La3RhPd2In2Sn [Amm2] / r²SCAN / reflectivity at 450 nm 46 % / reflectivity at 550 nm 48 % / reflectivity at 633 nm 49 % / reflectivity at 650 nm 51 %
Cr3IrN [Pm-3m] / r²SCAN / reflectivity at 450 nm 57 % / reflectivity at 550 nm 57 % / reflectivity at 633 nm 53 % / reflectivity at 650 nm 53 %
Ca3Au2Ge4 [C2/m] / r²SCAN / reflectivity at 450 nm 43 % / reflectivity at 550 nm 42 % / reflectivity at 633 nm 45 % / reflectivity at 650 nm 45 %
Zr2Fe2Ga [No. 127] / r²SCAN / reflectivity at 450 nm 53 % / reflectivity at 550 nm 55 % / reflectivity at 633 nm 55 % / reflectivity at 650 nm 55 %
MgIr2Sn [No. 225] / r²SCAN / reflectivity at 450 nm 51 % / reflectivity at 550 nm 46 % / reflectivity at 633 nm 47 % / reflectivity at 650 nm 48 %
ScPd8Ga2 [No. 12] / r²SCAN / reflectivity at 450 nm 54 % / reflectivity at 550 nm 55 % / reflectivity at 633 nm 58 % / reflectivity at 650 nm 59 %
YTiGe [No. 129] / r²SCAN / reflectivity at 450 nm 51 % / reflectivity at 550 nm 45 % / reflectivity at 633 nm 47 % / reflectivity at 650 nm 46 %
Sc5Ag4Ga [No. 123] / r²SCAN / reflectivity at 450 nm 40 % / reflectivity at 550 nm 40 % / reflectivity at 633 nm 49 % / reflectivity at 650 nm 50 %
PaCoP [No. 164] / r²SCAN / reflectivity at 450 nm 50 % / reflectivity at 550 nm 52 % / reflectivity at 633 nm 53 % / reflectivity at 650 nm 54 %
NiAuIn4 [No. 123] / r²SCAN / reflectivity at 450 nm 73 % / reflectivity at 550 nm 59 % / reflectivity at 633 nm 53 % / reflectivity at 650 nm 53 %
Ca4Bi3 [No. 220] / r2SCAN+rVV10 / reflectivity at 450 nm 42 % / reflectivity at 550 nm 37 % / reflectivity at 633 nm 29 % / reflectivity at 650 nm 27 %
Li2ZnGa [No. 216] / r²SCAN / reflectivity at 450 nm 34 % / reflectivity at 550 nm 36 % / reflectivity at 633 nm 84 % / reflectivity at 650 nm 86 %
Pt6AuIn [No. 123] / r²SCAN / reflectivity at 450 nm 59 % / reflectivity at 550 nm 66 % / reflectivity at 633 nm 65 % / reflectivity at 650 nm 65 %
Ba6Au5As [No. 71] / r²SCAN / reflectivity at 450 nm 27 % / reflectivity at 550 nm 40 % / reflectivity at 633 nm 47 % / reflectivity at 650 nm 49 %
Ti3Pt4 [No. 148] / r²SCAN / reflectivity at 450 nm 51 % / reflectivity at 550 nm 52 % / reflectivity at 633 nm 53 % / reflectivity at 650 nm 54 %
Sr2Mg3 [No. 43] / r²SCAN / reflectivity at 450 nm 61 % / reflectivity at 550 nm 73 % / reflectivity at 633 nm 78 % / reflectivity at 650 nm 79 %
Mg2Al [No. 12] / r²SCAN / reflectivity at 450 nm 90 % / reflectivity at 550 nm 89 % / reflectivity at 633 nm 89 % / reflectivity at 650 nm 89 %
Y2Rh5Ga4 [No. 69] / r²SCAN / reflectivity at 450 nm 52 % / reflectivity at 550 nm 56 % / reflectivity at 633 nm 60 % / reflectivity at 650 nm 60 %
NiZn8Ga2 [No. 12] / r²SCAN / reflectivity at 450 nm 74 % / reflectivity at 550 nm 70 % / reflectivity at 633 nm 70 % / reflectivity at 650 nm 70 %
Ti5Zn2Ga5 [No. 12] / r²SCAN / reflectivity at 450 nm 45 % / reflectivity at 550 nm 50 % / reflectivity at 633 nm 52 % / reflectivity at 650 nm 52 %
Mg5Zr [No. 2] / r²SCAN / reflectivity at 450 nm 66 % / reflectivity at 550 nm 63 % / reflectivity at 633 nm 64 % / reflectivity at 650 nm 64 %
Pd2Zn [No. 164] / r²SCAN / reflectivity at 450 nm 56 % / reflectivity at 550 nm 57 % / reflectivity at 633 nm 58 % / reflectivity at 650 nm 60 %
Ca2Rh4Ge3Sb [No. 115] / r²SCAN / reflectivity at 450 nm 46 % / reflectivity at 550 nm 51 % / reflectivity at 633 nm 62 % / reflectivity at 650 nm 63 %
WRhPt2 [No. 59] / r²SCAN / reflectivity at 450 nm 65 % / reflectivity at 550 nm 64 % / reflectivity at 633 nm 62 % / reflectivity at 650 nm 61 %
half-Heusler MnNiSb [F-43m] / r²SCAN / reflectivity at 450 nm 44 % / reflectivity at 550 nm 39 % / reflectivity at 633 nm 36 % / reflectivity at 650 nm 36 %
LaRu2Sn2 [I4/mmm] / r²SCAN / reflectivity at 450 nm 44 % / reflectivity at 550 nm 44 % / reflectivity at 633 nm 45 % / reflectivity at 650 nm 46 %
Ta2Nb5Ir [No. 139] / r²SCAN / reflectivity at 450 nm 59 % / reflectivity at 550 nm 62 % / reflectivity at 633 nm 64 % / reflectivity at 650 nm 64 %
Mg2Ir5AlSi2 [P4/mbm] / r²SCAN / reflectivity at 450 nm 43 % / reflectivity at 550 nm 53 % / reflectivity at 633 nm 55 % / reflectivity at 650 nm 56 %
L12-ordered Fe3Pt / r²SCAN / reflectivity at 450 nm 54 % / reflectivity at 550 nm 56 % / reflectivity at 633 nm 60 % / reflectivity at 650 nm 60 %
RuIr2Cu [P4/mmm] / r²SCAN / reflectivity at 450 nm 72 % / reflectivity at 550 nm 73 % / reflectivity at 633 nm 72 % / reflectivity at 650 nm 73 %
MgTiRhZn [No. 216] / r²SCAN / reflectivity at 450 nm 52 % / reflectivity at 550 nm 56 % / reflectivity at 633 nm 54 % / reflectivity at 650 nm 55 %
TaVMn2 [No. 123] / r²SCAN / reflectivity at 450 nm 61 % / reflectivity at 550 nm 61 % / reflectivity at 633 nm 63 % / reflectivity at 650 nm 63 %